First-principles data

fcc Cu Σ5(001) twist GB with Mn solute, substitutional solute on the Cu site, 3.13 atoms nm⁻² | LDA | magnetic moment of the Mn solute: 3.67 μB
Mn impurity in a Σ13 [001](510) symmetric tilt boundary of BCC Mo, substitutional solute on the Mo site, 1.32 atoms nm⁻² | PBEsol (remark: the functionals differ on the solute's moment) | magnetic moment of the Mn solute: 0.94 μB